DFT results

## trigonal BaMg₂O₈P₂ [P3̄]
DFT-PBEsol results
bulk modulus: 74 GPa